1. monoclinic Al4 Ge1 O8(20-1) surface (C2/m), outermost layer O, subsurface Al: r2SCAN meta-GGA surface energy 1.1 J/m2